1. cubic InF3 (Pm-3m), using the ScF3 cell parameters: DFT (LDA) CBM effective mass 0.42 m₀